formula	space group	functional	remark	result
CaTi3O	Cmcm	r2SCAN	-	particle elongation (Gibbs–Wulff construction) 1.28; equilibrium crystal shape (ECS) flatness 1.085; percentage area of the main crystallographic form in the equilibrium habit 38 %; area-weighted mean surface energy from the Wulff construction 1.17 J m⁻²; formation energy at a particle size of 5 nm -0.793 eV atom⁻¹; Wadell sphericity of the Wulff polyhedron 0.93
Ti-Sn compound Ti5Sn	#65	r2SCAN	-	particle elongation (Gibbs–Wulff construction) 1.06; area-weighted mean surface energy from the Wulff construction 1.70 J m⁻²; formation energy at a particle size of 5 nm 0.045 eV atom⁻¹
rubidium barium niobium oxide Rb2BaNb2O7	#12	r2SCAN	-	particle elongation (Gibbs–Wulff construction) 1.03; equilibrium crystal shape (ECS) flatness 3.94; percentage area of the main crystallographic form in the equilibrium habit 69 %; area-weighted mean surface energy from the Wulff construction 0.33 J m⁻²; formation energy at a particle size of 5 nm -2.805 eV atom⁻¹; Wadell sphericity of the Wulff polyhedron 0.66
scandium zirconium nitride Sc2ZrN3	#164	r2SCAN	-	particle elongation (Gibbs–Wulff construction) 1; equilibrium crystal shape (ECS) flatness 1; percentage area of the main crystallographic form in the equilibrium habit 100 %; area-weighted mean surface energy from the Wulff construction 1.47 J m⁻²; formation energy at a particle size of 5 nm -1.976 eV atom⁻¹; Wadell sphericity of the Wulff polyhedron 0.81
Y4Te2Se	#166	r2SCAN	-	particle elongation (Gibbs–Wulff construction) 1.2; equilibrium crystal shape (ECS) flatness 1; percentage area of the main crystallographic form in the equilibrium habit 100 %; area-weighted mean surface energy from the Wulff construction 0.461 J m⁻²; formation energy at a particle size of 5 nm -1.302 eV atom⁻¹; Wadell sphericity of the Wulff polyhedron 0.80
Ni-Be compound Ni2Be	#139	r2SCAN	-	particle elongation (Gibbs–Wulff construction) 1; equilibrium crystal shape (ECS) flatness 1.03; area-weighted mean surface energy from the Wulff construction 2.51 J m⁻²; formation energy at a particle size of 5 nm -0.092 eV atom⁻¹; Wadell sphericity of the Wulff polyhedron 0.94
rubidium oxide Rb5O2	#15	r2SCAN+rVV10	with most of the surface rearranged	particle elongation (Gibbs–Wulff construction) 1.17; equilibrium crystal shape (ECS) flatness 1.06; area-weighted mean surface energy from the Wulff construction 0.13 J m⁻²; formation energy at a particle size of 5 nm -0.862 eV atom⁻¹
Zr2CBi	#194	r2SCAN	-	particle elongation (Gibbs–Wulff construction) 1; equilibrium crystal shape (ECS) flatness 1.296; percentage area of the main crystallographic form in the equilibrium habit 39 %; area-weighted mean surface energy from the Wulff construction 1.28 J m⁻²; formation energy at a particle size of 5 nm -0.570 eV atom⁻¹; Wadell sphericity of the Wulff polyhedron 0.95
ordered Hg0.25Cd0.75S	#215	r2SCAN+rVV10	-	particle elongation (Gibbs–Wulff construction) 1; equilibrium crystal shape (ECS) flatness 1; percentage area of the main crystallographic form in the equilibrium habit 70.8 %; area-weighted mean surface energy from the Wulff construction 0.53 J m⁻²; formation energy at a particle size of 5 nm -0.534 eV atom⁻¹; Wadell sphericity of the Wulff polyhedron 0.94
Mn3Fe	Pmmm	r2SCAN	-	particle elongation (Gibbs–Wulff construction) 1.03; equilibrium crystal shape (ECS) flatness 1.03; percentage area of the main crystallographic form in the equilibrium habit 26 %; area-weighted mean surface energy from the Wulff construction 1.887 J m⁻²; formation energy at a particle size of 5 nm 0.236 eV atom⁻¹; Wadell sphericity of the Wulff polyhedron 0.95
lanthanum bismuth selenide LaBi3Se6	#11	r2SCAN+rVV10	-	particle elongation (Gibbs–Wulff construction) 1.32; equilibrium crystal shape (ECS) flatness 1.12; percentage area of the main crystallographic form in the equilibrium habit 20 %; area-weighted mean surface energy from the Wulff construction 0.46 J m⁻²; formation energy at a particle size of 5 nm -0.806 eV atom⁻¹; Wadell sphericity of the Wulff polyhedron 0.92
TlSbTe2	#166	r2SCAN+rVV10	-	particle elongation (Gibbs–Wulff construction) 1; equilibrium crystal shape (ECS) flatness 1.07; area-weighted mean surface energy from the Wulff construction 0.34 J m⁻²; formation energy at a particle size of 5 nm -0.154 eV atom⁻¹; Wadell sphericity of the Wulff polyhedron 0.96
Ba-Zn compound Ba2Zn3	#71	r2SCAN+rVV10	-	particle elongation (Gibbs–Wulff construction) 1.14; equilibrium crystal shape (ECS) flatness 1.09; percentage area of the main crystallographic form in the equilibrium habit 20 %; area-weighted mean surface energy from the Wulff construction 0.66 J m⁻²; formation energy at a particle size of 5 nm -0.058 eV atom⁻¹; Wadell sphericity of the Wulff polyhedron 0.95
Yb-Ag-Sn compound YbAgSn	#187	r2SCAN+rVV10	-	particle elongation (Gibbs–Wulff construction) 1; equilibrium crystal shape (ECS) flatness 1.19; area-weighted mean surface energy from the Wulff construction 1.161 J m⁻²; formation energy at a particle size of 5 nm -0.393 eV atom⁻¹; Wadell sphericity of the Wulff polyhedron 0.95
manganese cobalt germanide Mn3Co4Ge	#139	r2SCAN	-	particle elongation (Gibbs–Wulff construction) 1; equilibrium crystal shape (ECS) flatness 1.034; percentage area of the main crystallographic form in the equilibrium habit 20 %; area-weighted mean surface energy from the Wulff construction 2.21 J m⁻²; formation energy at a particle size of 5 nm 0.003 eV atom⁻¹; Wadell sphericity of the Wulff polyhedron 0.96
Hf-Ta-Ru compound Hf4TaRu5	#123	r2SCAN	-	particle elongation (Gibbs–Wulff construction) 1.02; equilibrium crystal shape (ECS) flatness 1; percentage area of the main crystallographic form in the equilibrium habit 39 %; area-weighted mean surface energy from the Wulff construction 2.45 J m⁻²; formation energy at a particle size of 5 nm -0.436 eV atom⁻¹; Wadell sphericity of the Wulff polyhedron 0.94